Within rev-vdW-DF2//r2SCAN+rVV10, SiF4 on the bare (0001) facet of hexagonal La2O3 (coverage 0.83 × 10¹⁴ cm⁻², molecular state) (remark: not checked against measurements) is found to have an adsorption energy (negative if bound) of -1.59 eV.

the aqueous oxidation of the Si-H bond of SiH(SiH3)F-H (a cluster model of silicon) by HO2⁻ (3 further explicit waters, etchant at 1 mol/L, multistep oxidation) was studied in ωB97M-V/C-PCM//B3LYP-D4 (remark: this method missed its lab check; no saddle was found, so a constrained structure stands in for it), where its Gibbs free energy of the first transition state (Si-O bond formation) relative to the separated reactants at 25 °C equals 16.7 kJ/mol.

A Ga atom (bonded to 4 O; to 5 O without the defect; 2.80 Å from the defect) at interstitial H (charge -1; as a hydroxyl; nearest metals Ga at 2.4 Å, Zn at 2.7 Å, Ga at 2.8 Å, Ga at 3.0 Å and Ga at 3.0 Å) in a-Ga-Zn-O (cation ratio Ga:Zn = 2:1) was studied in LAK on r2SCAN geometries (remark: such values missed their lab check; a learned potential made the glass; metals trap two of the electrons), where its quadrupole interaction constant C_Q of the ⁷¹Ga nucleus equals -18.1 MHz.

Within r²SCAN, He trapped at a vacancy of W in WN (Pm-3m) (remark: not checked against measurements) is found to have a log₁₀(N_vac/N_host) for a trapped He fraction of 0.5 at T = 100 °C of -4.7, a log₁₀(N_vac/N_host) for a trapped He fraction of 0.5 at T = 400 °C of -3.1 and a log₁₀(N_vac/N_host) for a trapped He fraction of 0.5 at T = 800 °C of -2.3.

the Mn cluster of 2 atoms on β-Si3N4(10-10) carrying 4.5 NH2/nm² and 4.5 NH/nm² (putative global minimum, unreacted with the surface) was studied in PBEsol (remark: the same calculation in r2SCAN+rVV10 missed its lab check), where its Eb/n relative to isolated adatoms (positive = attractive) equals 0.51 eV, its detachment energy of one atom to an isolated adatom equals 1.02 eV and its cohesive energy per atom of the adsorbed cluster, including its bonding to the surface, vs. free atoms (positive = bound) equals 1.19 eV.

Within DD-r2SCAN, Ge incorporated on the Si sublattice next to an O vacancy in quartz (SiO2) (P3221) (global-minimum configuration found for each charge state) (remark: not checked against measurements) is found to have a lowest eigenvalue of the elastic dipole tensor in charge state 0 (positive for lattice expansion) of -8.7 eV, a P2 (q = 0), elastic dipole tensor eigenvalue with P1 ≤ P2 ≤ P3 (positive for expansion) of 1.2 eV and a largest principal value of the elastic dipole tensor in charge state 0 (positive for lattice expansion) of 2.6 eV.

Ga incorporated on the Al sublattice next to a H interstitial defect in theta-Al2O3 (C2/m) (charge +1, C1 symmetry, local vibrational mode: the 3rd highest of 3, a bend or wag of H across its bonds to O and O) was studied in RPBE at r2SCAN's lattice, where its harmonic mode frequency ω (100-site supercell, Brillouin zone sampled at one point) equals 1394 cm⁻¹.

Within ωB97M-V/SMD//B3LYP-D4 with no outer waters, [Zr(C5H8NO2)(OH)3(H2O)] dissolved in water (distorted octahedral, singlet, ligand bound by 1 amine N and 1 carboxyl O; ligand, in any protonation state: L-prolinate) is found to have a Zr partial atomic charge (IAO) of 1.70 e, an intrinsic atomic orbital charge on the L-prolinate ligand of -0.47 e, an average IAO charge per hydroxide ligand of -0.46 e, a net IAO charge on the coordinated water molecule of 0.15 e and an IAO partial charge of the most positively charged hydrogen atom of 0.435 e.

In migration by the vacancy mechanism in ZrB2 (P6/mmm) (on Zr's site, paired with a vacancy of Zr) was studied in optB86b-vdW on r2SCAN geometries (remark: not checked against measurements; activation energies built on it missed their lab check), where its migration barrier within the (001) plane equals 5.18 eV, its upper bound on the migration barrier for three-dimensional diffusion equals 8.50 eV and its peak energy of the highest impurity–vacancy exchange step, measured from the most strongly bound impurity–vacancy pair equals 0.84 eV.

Within RPBE//r2SCAN+rVV10, the removal of one surface atom as GaF3(g) on initially bare GaAs(110), after adsorbing 11.8 F per nm² (1.35 nm² cell) (remark: not checked against measurements; a rebuilt layer, which a real surface needn't reach; an upper bound) is found to have a minimum removal energy over the sites sampled, any ligands coming from the surface of 1.03 eV.

gaseous Ti(SiCl3)(CH3)Cl2 was studied in ωB97X-D3(BJ), where its electric dipole moment equals 2.70 D.

gaseous Ga(iPr) (name: isopropylgallium) was studied in binary-encounter-Bethe (BEB) theory on G0W0 levels//ωB97X-D3(BJ) (remark: not checked against measurements), where its σ_ion (total, electron impact, 8 eV) equals 0.157 Å², its σ_ion (total, electron impact, 10 eV) equals 0.731 Å², its σ_ion (total, electron impact, 12 eV) equals 1.25 Å², its σ_ion (total, electron impact, 15 eV) equals 2.79 Å², its σ_ion (total, electron impact, 20 eV) equals 5.71 Å² and its σ_ion (total, electron impact, 30 eV) equals 9.57 Å².